MgCuAgGeO4 (space group I-4) by LDA (remark: doubtful: the cell and its end members may not have kept one structure) → MgAg₂GeO₄–MgCu₂GeO₄ mixing energy (I-4 endmembers as reference) 7.796 meV atom⁻¹